[r2SCAN meta-GGA] SrCa₄O₅ (strontium calcium oxide) in C2/m, #12: effective mass of electrons = 0.56 m_0
[r2SCAN+rVV10] KPdPuSe₃ (potassium palladium plutonium selenide) in Cmcm, #63: average volume per atom = 25.8 A^3/atom